- CdClF (Pnma): hybrid DFT (HSE06) calculated bandgap energy 4.46 eV
- tetragonal Li₂(BH₄)Cl (I4₁/a, no. 88): rev-vdW-DF2 E_form -0.73 eV/atom
- Zn2As3Br (C2/c): hybrid DFT (HSE06) calculated bandgap energy 1.97 eV
- triclinic Rb₃TaO₄ (rubidium tantalum oxide) (P-1, no. 2): r2SCAN+rVV10 volume 21.6 Å3/atom